O vacancy with added 2 H near the interface of SiO2 on Si(001) (model 3), at a depth of 0.3 Å in the Si from interface 1
functional: HSE06
remark: one site in one model; a metastable level; this method missed its lab check
defect level (+2/+1) above EV of silicon: 0.21 eV

O interstitial near the interfaces of HfO2 on SiO2 on Si(001), 0.6 Å into Si from interface 1, upper Si(001)/SiO2 interface, 2 Si bonds at q = 0, 2 Si bonds at q = -2
functional: HISS
remark: one site in one model; one charge is only metastable; its rebonding leaves an atom further out short of a bond; the defect moves or rebonds away from this site; not converged with the cell's size; its depth differs with its charge; the same calculation in HSE06 missed its lab check
defect level (0/-1) above EV of silicon: 4.10 eV
defect level (0/-2) above EV of silicon: 2.84 eV

O vacancy near the interface of Hf0.5Zr0.5O2/SiO2 on the (001) surface of Si, d = 0.1 Å into a-Hf0.5Zr0.5O2 from the first SiO2/Hf0.5Zr0.5O2 interface (interface 2)
functional: HISS
remark: one site in one model; a metastable level in HSE06; the defect moves or rebonds away from this site; includes a wider rearrangement of the stack; the same calculation in HSE06 missed its lab check
defect level (+1/0) above EV of silicon: 1.31 eV

nitrogen substituting for silicon with added hydrogen close to the interface between Si3N4 and Si(001), at a depth of 4.3 Å in the Si from interface 1
functional: HSE06
remark: one site in one model; the passivant doesn't stay bonded at the defect; this method missed its lab check
defect level (+2/0) above EV of silicon: 0.27 eV

an O vacancy with added NH near the interface of Al2O3 on Si(001), 0.2 Å into the amorphous Al2O3 from interface 1, the upper (001) face of Si against Al2O3
functional: HISS
remark: one site in one model; one charge is only metastable; the passivant doesn't stay bonded at the defect; its rebonding leaves an atom further out short of a bond; the same calculation in HSE06 missed its lab check
defect level (0/-1) above EV of silicon: 1.99 eV
defect level (0/-2) above EV of silicon: 1.87 eV
defect level (-1/-2) above EV of silicon: 1.75 eV

nitrogen vacancy (V_N) in the vicinity of the Si2N2O/Si(001) interface, a-Si2N2O side, 3.3 Å from interface 1, site with 3 Si nearest neighbors
functional: HISS
remark: one site in one model; the same calculation in HSE06 missed its lab check
defect level (+1/0) above EV of silicon: 0.75 eV
defect level (0/-1) above EV of silicon: 1.37 eV

O vacancy with 2 H atoms added near the interface between HfO2 and Si(001), a-HfO2 region, 6.5 Å from interface 1 (top face of Si(001) facing HfO2)
functional: r2SCAN
remark: one site in one model; one charge is only metastable; the passivant doesn't stay bonded at the defect; an unsure charge correction; its depth differs with its charge; the same calculation in HSE06 missed its lab check
defect level (+4/+2) above EV of silicon: -0.74 eV
defect level (+3/+2) above EV of silicon: -1.79 eV

Si4O5N2 on Si(001), Si dangling bond (backed by three Si, a model of the Pb1 centre) with Al in place of the Si near the interface, 1.1 Å into the Si from interface 2
functional: HISS
remark: one site in one model; a metastable level in HSE06; the same calculation in HSE06 missed its lab check
defect level (+2/+1) above EV of silicon: 1.05 eV
defect level (+1/0) above EV of silicon: 0.09 eV